Simulation summary

* (111) surface of TiN with a full NH overlayer where the next nitrogen layer would lie, F atom (in F2HN, which has no bond to the surface; bonded to N; one of 2 alike) of reacted NF3 (split into F2HN (with H from the slab, with no bond to the surface) and F (on Ti)), adsorbed at a surface density of 1.08 × 10¹⁴ per cm²: RPBE ΔSCF on r2SCAN+rVV10 geometries (remark: not checked against measurements; an idealized termination; other products may be lower; a charge-transfer final state, so the main line may lie higher) F 1s BE shift (after adding the work function of the surface without adsorbates, reference: F attached to N in NF₃ vapor) -5.85 eV
* 4H-SiC (P63mc), Ca on Si's site, 4H polytype, charge -2, on the Si site with 4 C at 1.88 to 1.89 Å: DFT-r2SCAN (remark: such values missed their lab check; the frozen core may make Si's shifts 10 to 20% too large) initial-state ΔEB(Si 2p) w.r.t. perfect crystal (avg. of 5 atoms at r = 3.1 Å from defect center, lower-valued of 2 site types at this r) -1.00 eV, silicon 2p initial-state chemical shift in binding energy, referenced to the perfect lattice and averaged over the 4 atoms in the higher-valued of 2 distinct sets lying 3.1 Å from the centre of the defect -0.95 eV, initial-state ΔBE(Si 2p) vs. defect-free crystal (single atom at r = 3.2 Å from defect center) -0.89 eV
* bixbyite In2O3 (Ia-3), Ca on In's site, C2-symmetric In site, charge -1: PBEsol (partly with r2SCAN force constants) + T-matrix (remark: not checked against measurements; the defect's scattering is probably a little low; a charged defect's resonance can depend on the cell's size) lowest resonant phonon-scattering frequency, sharp or broad, from the scattering phase shifts 4.6 THz
* hydroxylated wurtzite ZnO(0001), with 5.6 bridging OH per nm², Cl atom (in ClHOSn; bonded to Sn) of the adsorbed product of the step O-SnCl3* + H2O → O-SnCl2(OH)* + HCl (earlier: SnCl4 binds at O-H and loses Cl as HCl), coverage 0.92 per nm²: PBEsol ΔSCF on r2SCAN+rVV10 geometries (remark: not checked against measurements; the slab has an unscreened polarization field; the product may have lower forms; less sure, as electrons probably drifted into a level that the hole pulls down) chemical shift ΔEb of the chlorine 2p3/2 binding energy relative to chlorine bonded to tin in SnCl₄ vapour -4.02 eV
* diffusion of the Co vacancy along the coincidence interface of B20 CoSi(001) with Ti(0001), 6:15 lattice match, 0° rotation, strains of 3.4% and -0.5% in Ti: DFT-PBEsol (remark: the same calculation in r2SCAN missed its lab check; an idealized interface; metastable, as the host can rebuild around the defect; not relaxed in its magnetic state; the saddle's electronic state is unsure; the interface was relaxed in a higher electronic state) migration barrier along the easiest direction, referenced to bulk -0.69 eV, migration barrier in the easiest direction minus the bulk's, plus the segregation energy -1.10 eV
* *CHNH₂ → *CNH₂ + *H on the Co/Si-terminated CoSi₂(110) facet: harmonic transition-state theory on RPBE//rev-vdW-DF2 log10 k_fwd (s⁻¹) at 200 °C 5.3, log10 k_fwd (s⁻¹) at 300 °C 6.8, log10 k_fwd (s⁻¹) at 400 °C 7.9, log10 kb (s⁻¹ per site, unit coverages) at 300 °C 8.8
* hexagonal BN, B_N-N_B, at the measured lattice, charge -1, spin 1/2, about C1 symmetry, nucleus: N with 2 B at 1.38 to 1.45 Å and 1 N at 1.42 Å, part of the defect, 2.61 Å from the atom with the most spin: r2SCAN on HSE06 geometries (remark: this charge is never the stable one) ¹⁴N quadrupole coupling constant e²qQ/h 5.53 MHz, integrated spin magnetization in the atom's Voronoi volume 0.038 electrons
* beta-N₄Si₃ (P6₃/m, hexagonal), Mg_Si-P_Si, charge +1, spin 1, about C1 symmetry, nucleus: Si with 4 N at 1.71 to 1.74 Å, 1.74 Å from the atom with the most spin: r2SCAN on HSE06 geometries integrated spin magnetization in the atom's Voronoi volume 0.002 electrons